Simulation summary

crystal & case & functional & remark & result \\
\hline
(101)-oriented alpha-cristobalite SiO₂ with 4.9 Q3 Si-OH surface sites per nm² & band of the O-H stretch of hydrogen-bonded OH bonded to Si (the lower in wavenumber of 2 such; one mode per cell) at the reacting site after the step O-Hf(C5H5)(NMe2)2* → O-HfH(C5H5)(NMe2)* + MeN=CH2 (earlier: HfCp(NMe2)3 binds at O-H and loses NMe2 as HNMe2), A_cell = 1.6 nm² & r2SCAN+rVV10 & not checked against measurements; the product may have lower forms & IR intensity per cell with the field normal to the surface 43 km/mol \\
hydrogen-terminated silicon (100)-(2×1) with one hydrogen atom at each end of every dimer & band of the antisymmetric deformation of CH3 bonded to O (6 modes per cell) at the reacting site after the step Si-H* + Hf(OMe)4 → Si-Hf(OMe)3* + MeOH, A_cell = 1.2 nm² & rev-vdW-DF2 & not checked against measurements; the product may have lower forms & IR intensity per cell with the field normal to the surface 11 km/mol \\
zinc-blende ZnS(110), with one H2S for each top Zn, a third of them split into SH and H & band of the S-H stretch of weakly hydrogen-bonded SH2 bonded to Zn (the 2nd highest in wavenumber of 4 such; one mode per cell), 1.2 nm² cell & PBEsol & not checked against measurements; rough, from few k-points & integrated IR absorption intensity per cell, summed over both in-plane polarisations 540 km/mol \\
bare (111)-oriented Ir & band of the rock of CH3 bonded to Ga (the 2nd highest in wavenumber of 3 such; 2 modes per cell) at the reacting site after the step GaMe3 → GaMe2* + Me*, A_cell = 1.0 nm² & rev-vdW-DF2 & not checked against measurements; the product may have lower forms & IR intensity per cell with the field normal to the surface 0.1 km/mol \\